Calculated properties

In4Al2P5As (space group #6); PET-OMAD-S (machine-learned potential); shear modulus (Hill average): 31.93 GPa; Young's modulus (Hill average): 82.85 GPa
L10 AuAg; vdW-DF-C09 (remark: doubtful); mean Fermi velocity: 12.12 10⁵ m/s
RuNi5Cu2Al8 (space group Cmmm); PET-OMat-S (machine-learned potential); volume: 13 Å³ per atom
AlBNAs (space group P3m1); rev-vdW-DF2; energy of formation: -0.3 eV per atom